{"formula": "tetragonal Au3RbCs2", "sg": "P4/mmm", "xc": "r2SCAN", "dNN(Rb–Au) [angstrom]": 3.55, "dNN(Cs–Au) [angstrom]": 3.69}
{"formula": "orthorhombic Hg2FrF7", "sg": "Cmmm", "xc": "r2SCAN+rVV10", "V/N [Å3/atom]": 18.1}
{"formula": "orthorhombic Ti2B3", "sg": "Cmcm", "xc": "r2SCAN", "V/N [Å3/atom]": 9.3}
{"formula": "cubic RuGdBa2O6", "sg": "Fm-3m", "xc": "r2SCAN shifted to the HSE06 gap", "direct-transition absorption coefficient α(589 nm) [per μm]": 0.00, "ideal solar cell efficiency for a 0.5 μm thick absorber with direct absorption only [%]": 4.9}
{"formula": "trigonal Sn2MgCs3Cl9", "sg": "P-3m1", "xc": "r2SCAN+rVV10", "DOS effective mass md* of the conduction band [m_e]": 0.52, "conduction-band effective DOS at 300 K [cm^-3]": 9.3e+18, "energy separation to the next conduction band [eV]": 0.35, "hole eff. mass [m_e]": 1.1, "hole density-of-states effective mass [m_e]": 2.9, "NV (300 K) [cm^-3]": 1.3e+20}
{"formula": "tetragonal AuPtMg4", "sg": "P4/mmm", "xc": "r2SCAN", "interband imaginary permittivity ε″ at 0.5 eV": 22, "interband imaginary permittivity ε″ at 0.75 eV": 16, "interband imaginary permittivity ε″ at 1 eV": 19, "interband imaginary permittivity ε″ at 1.25 eV": 48, "interband imaginary permittivity ε″ at 1.5 eV": 28, "interband imaginary permittivity ε″ at 2 eV": 13}
{"formula": "trigonal ScMgRbBr6", "sg": "P-31c", "xc": "r2SCAN+rVV10", "unsigned quadrupole coupling constant (QCC) of Mg [MHz]": 0.251, "highest nuclear quadrupole resonance frequency of magnesium [MHz]": 0.075, "electric field gradient Vzz at Sc [×10²¹ V/m²]": -0.12, "asymmetry parameter of the electric field gradient at Sc": 0.00, "unsigned quadrupole coupling constant (QCC) of Sc [MHz]": 0.638, "highest nuclear quadrupole resonance frequency of scandium [MHz]": 0.137}
{"formula": "tetragonal MgYb2Si2", "sg": "P4/mbm", "xc": "r2SCAN", "shear modulus [GPa]": 51.7, "modulus of elasticity in tension [GPa]": 121, "Poisson ratio (ν)": 0.18, "crystallographic density Dx [g cm⁻³]": 6.52, "bulk modulus of elasticity [GPa]": 62.3, "universal elastic anisotropy index": 0.63}
{"formula": "tetragonal SnZn2Sb2", "sg": "I4cm", "xc": "HSE06", "computed SOC-corrected band gap [eV]": 0.00}
{"formula": "tetragonal AuNa2H5", "sg": "I4mm", "xc": "r2SCAN shifted to the HSE06 gap", "computed optical absorption onset relative to Eg [eV]": 1.05, "absorption threshold for vertical transitions at α = 10 μm⁻¹ [eV]": 3.10, "direct-transition absorption coefficient α(589 nm) [per μm]": 0.00, "ideal solar cell efficiency for a 0.5 μm thick absorber with direct absorption only [%]": 4.3}
{"formula": "orthorhombic Co4La3Si4", "sg": "Immm", "xc": "r2SCAN", "n(Si 3p) per atom summed over filled states": 3.0, "barycentre of the filled part of the Si 3p band referenced to the Fermi energy [eV]": -2.91}
{"formula": "monoclinic In2Au8Y", "sg": "C2/m", "xc": "r2SCAN", "n(Y 4d) per atom summed over filled states": 2.1, "barycentre of the filled part of the Y 4d band referenced to the Fermi energy [eV]": -3.19, "n(Au 5d) per atom summed over filled states": 9.7, "barycentre of the filled part of the Au 5d band referenced to the Fermi energy [eV]": -4.65, "n(In 5s) per atom summed over filled states": 1.4, "barycentre of the filled part of the In 5s band referenced to the Fermi energy [eV]": -5.89}
{"formula": "orthorhombic Au2La3Si3", "sg": "Cmcm", "xc": "r2SCAN", "R at λ = 450 nm [%]": 42, "R at λ = 550 nm [%]": 46, "R at λ = 633 nm [%]": 47, "R at λ = 650 nm [%]": 47}
{"formula": "monoclinic La5CaS6", "sg": "C2/m", "xc": "r2SCAN+rVV10", "interband imaginary permittivity ε″ at 3 eV": 2.0, "interband imaginary permittivity ε″ at 5 eV": 3.4}
{"formula": "monoclinic FeGeF4", "sg": "C2/c", "xc": "r2SCAN+U+rVV10", "E_f [eV per atom]": -2.27}
{"formula": "Sr2Pd4Sn3Bi", "sg": "P-4m2", "xc": "r2SCAN", "E_f [eV per atom]": -0.71}
{"formula": "BaLa2Sc2O7", "sg": "P42/mnm", "xc": "r2SCAN", "ΔE(VB1–VB2) [eV]": 0.00}
{"formula": "tetragonal ZnPdSrSi2", "sg": "I-4m2", "xc": "r2SCAN", "electric field gradient Vzz at Si [×10²¹ V/m²]": 1.02, "asymmetry parameter of the electric field gradient at Si": 0.05}
{"formula": "CaMg14Ga", "sg": "Amm2", "xc": "r2SCAN", "calcium 3d density of states at the Fermi energy per eV per calcium atom": 0.88, "gallium 4s density of states at the Fermi energy per eV per gallium atom": 0.057, "gallium 4p density of states at the Fermi energy per eV per gallium atom": 0.53}
{"formula": "Mg2Ge", "sg": "Pnma", "xc": "r2SCAN", "DOS at EF [per eV per atom]": 0.11}
{"formula": "monoclinic SnY6Se5", "sg": "C2/m", "xc": "r2SCAN+rVV10", "DOS at EF [per eV per atom]": 0.39}
{"formula": "orthorhombic In5AgBa6", "sg": "Cmmm", "xc": "r2SCAN", "V/N [Å3/atom]": 38.0}
{"formula": "tetragonal GaRh4Y5", "sg": "P4/mmm", "xc": "r2SCAN", "E_f [eV per atom]": -0.83}
{"formula": "tetragonal Pd5Ti3", "sg": "P4/mmm", "xc": "r2SCAN", "R at λ = 450 nm [%]": 49, "R at λ = 550 nm [%]": 51, "R at λ = 633 nm [%]": 47, "R at λ = 650 nm [%]": 46}
{"formula": "monoclinic TlInC2O6", "sg": "C2/c", "xc": "r2SCAN", "E_f [eV per atom]": -1.49}
{"formula": "monoclinic MoVO5", "sg": "Cm", "xc": "r2SCAN+U+rVV10", "average QTAIM charge of V [e]": 2.29, "average QTAIM charge of Mo [e]": 2.72, "average QTAIM charge of O [e]": -1.00}
{"formula": "C9H3N3", "sg": "C2/c", "xc": "r2SCAN+rVV10", "n(C 2p) per atom summed over filled states": 2.7, "mean energy of the filled carbon 2p states measured from the valence band edge [eV]": -3.48, "n(H 1s) per atom summed over filled states": 0.7, "mean energy of the filled hydrogen 1s states measured from the valence band edge [eV]": -6.63, "n(N 2p) per atom summed over filled states": 3.6, "mean energy of the filled nitrogen 2p states measured from the valence band edge [eV]": -3.04}
{"formula": "monoclinic Ba4Te2SeS", "sg": "P2/m", "xc": "r2SCAN+rVV10", "ΔE(VB1–VB2) [eV]": 0.00}
{"formula": "tetragonal SnAg2BaGe", "sg": "I4mm", "xc": "r2SCAN", "absorption cross section per unit volume of a small sphere in water from 400 to 700 nm [μm²/μm³]": 19, "absorption cross section per unit volume of a small sphere in water from 700 to 1350 nm [μm²/μm³]": 11}
{"formula": "monoclinic Co6Ba6O16F", "sg": "Cm", "xc": "HSE06", "computed band gap [eV]": 1.93}
{"formula": "triclinic AsTeSe2", "sg": "P1", "xc": "r2SCAN+rVV10", "mean energy of the filled tellurium 5p states measured from the valence band edge [eV]": -2.74, "n(Se 4p) per atom summed over filled states": 4.3, "mean energy of the filled selenium 4p states measured from the valence band edge [eV]": -3.00}
{"formula": "monoclinic Be2PbBaF8", "sg": "C2/m", "xc": "r2SCAN", "conduction-band effective mass along b [m_e]": 1.4, "me* (⊥ bc) [m_e]": 1.7, "c-axis electron effective mass [m_e]": 7.0}